First-principles data

tetragonal ordered Mg<sub>2</sub>In<sub>2.5</sub>Ga<sub>0.5</sub> (P4/mmm, #123) by HSE12s -> calculated electronic band gap 0.00 eV
Li4Tl2Al2SeS7 (P1) by B1WC -> calculated electronic band gap 2.95 eV
monoclinic OsBiSe (P2<sub>1</sub>/c, #14), (0 1 0) surface, t<sub>film</sub> = 6.4 Å by HSE06 -> calculated electronic band gap 0.59 eV
ZrB12 (Fm-3m) by sX-LDA -> calculated electronic band gap 0.00 eV; vs observed: band gap = 0 eV (a metal, no gap)
hexagonal MoSeTe (P6<sub>3</sub>mc, #186), 2D form, 2-layer slab by GW (G0W0 from HSE06) -> calculated electronic band gap 1.25 eV
orthorhombic TaPt<sub>2</sub> (Immm, #71), (1 1 0) surface, t<sub>film</sub> = 11.4 Å by r²SCAN -> calculated electronic band gap 0.00 eV
tetragonal LaYAgCu (P4mm, #99), (1 1 0) surface, t<sub>film</sub> = 7.5 Å by HISS -> calculated electronic band gap 0.00 eV
ZrNi<sub>2</sub>Ga, (110) thin film, ~8 Å thick, outermost Ga replaced by Al by HSE03 -> calculated electronic band gap 0.00 eV
cubic CoNiZnGe (F-43m, #216), (1 1 0) surface, t<sub>film</sub> = 8.1 Å by HSE06 -> calculated electronic band gap 0.00 eV
MgSc2Pd4Sn (R-3m), (11-20) surface, 11.4 Å film by r²SCAN -> calculated electronic band gap 0.00 eV
NiCu<sub>2</sub>Al<sub>2</sub>, (0001) thin film, ~10 Å thick, indexed on the ordered crystal's axes, outermost Al replaced by Mn by HSE06 -> calculated electronic band gap 0.00 eV
CdInAsS (R3m), (11-20) surface, 12.7 Å film by HISS -> calculated electronic band gap 1.96 eV